Calculated properties

At the B3LYP-D4/C-PCM with 12 explicit outer waters level, [Zn(C6H12NO4)(H2O)2]⁺ in aqueous solution (octahedral, singlet, ligand bound by 2 alcohol OH, 1 amine N and 1 carboxyl O, protonated at coordinated alcohol O ×2; ligand, in any protonation state: bicinate) shows an average bond distance between Zn and the carboxyl O of the ligand of 2.112 Å, a mean interatomic distance from Zn to the ligand's alcoholic OH of 2.186 Å, an average Zn–N(amine) bond length of 2.180 Å, a mean Zn–O(H2O) bond length of 2.106 Å, a no. of H-bonds donated to outer H₂O of 6 and a number of solute–outer water hydrogen bonds with the solute as acceptor of 5.